Q: What does hybrid DFT (HSE06) give for yttrium replacing hafnium in ordered Hf0.5Zr0.5O2 (space group No. 7) (atomically ordered alloy, global-minimum geometry for each charge state q) (remark: not checked against measurements)?
A: The formation energy change ΔE_form at the VBM for defect charge -1 and a -1.5% hydrostatic change in cell volume is 149 meV, the formation energy change ΔE_form at the VBM for defect charge -1 and a +1.5% hydrostatic change in cell volume is -140 meV, the formation enthalpy change of the defect in charge state -1 with -2% equibiaxial strain in the (001) plane, Fermi energy at the valence-band edge is 251 meV, the formation enthalpy change of the defect in charge state -1 with +2% equibiaxial strain in the (001) plane, Fermi energy at the valence-band edge is -218 meV, the ΔE_f (q = -1, E_F = E_VBM) at -1% strain under uniaxial stress along [100] is 13 meV and the ΔE_f (q = -1, E_F = E_VBM) at +1% strain under uniaxial stress along [100] is -11 meV.

Q: What does DFT-PBEsol give for Si on Pt's site in Pt (space group Fm-3m) (remark: this method missed its lab check)?
A: The hydrostatic strain-induced shift in formation energy at ΔV/V = -1.5% is -71 meV, the hydrostatic strain-induced shift in formation energy at ΔV/V = +1.5% is 64 meV, the formation energy relative to the unstrained crystal at -2% biaxial strain in the (111) plane is -90 meV, the formation energy relative to the unstrained crystal at +2% biaxial strain in the (111) plane is 47 meV, the ΔE_f at -1% strain under uniaxial stress along [100] is -14 meV and the ΔE_f at +1% strain under uniaxial stress along [100] is 0 meV.

Task: estimate the hybrid DFT (HSE06) result for nitrogen replacing oxygen neighboring fluorine replacing oxygen in monoclinic HfO2 (space group No. 14) (lowest-energy configuration for each charge state) (remark: the pair may not be bound; the supercell may bias an open shell's anisotropy; not checked against measurements).
Answer: formation energy change ΔE_form at the VBM for defect charge +3 and a -1.5% hydrostatic change in cell volume 73 meV, formation energy change ΔE_form at the VBM for defect charge +3 and a +1.5% hydrostatic change in cell volume -108 meV, formation enthalpy change of the defect in charge state +3 with -2% equibiaxial strain in the (001) plane, Fermi energy at the valence-band edge -93 meV, formation enthalpy change of the defect in charge state +3 with +2% equibiaxial strain in the (001) plane, Fermi energy at the valence-band edge -134 meV, ΔE_f (q = +3, E_F = E_VBM) at -1% strain under uniaxial stress along [100] -49 meV and ΔE_f (q = +3, E_F = E_VBM) at +1% strain under uniaxial stress along [100] 40 meV

Q: What does hybrid DFT (HSE06) give for Si on C's site in 4H-SiC (space group P63mc) (in its lowest form at each charge) (remark: not checked against measurements)?
A: The formation energy change ΔE_form of the defect in charge state 0 for a -1.5% hydrostatic change in cell volume is 341 meV, the formation energy change ΔE_form of the defect in charge state 0 for a +1.5% hydrostatic change in cell volume is -333 meV, the strain-induced shift in formation energy under -2% in-plane biaxial strain on (001), charge state q = 0 is 823 meV, the strain-induced shift in formation energy under +2% in-plane biaxial strain on (001), charge state q = 0 is -782 meV, the E_form(ε = -1%) − E_form(ε = 0), uniaxial σ ∥ [100], q = 0, lowest-energy orientation is 159 meV and the E_form(ε = +1%) − E_form(ε = 0), uniaxial σ ∥ [100], q = 0, lowest-energy orientation is -159 meV.